DFT results

Compound	Space group	Functional	Remark	Energy of mixing from C and Si in the Fd-3m structure [meV/atom]
SiC3	P-4m2	MEAM (force field)	doubtful: the cell and its end members may not have kept one structure	-33.68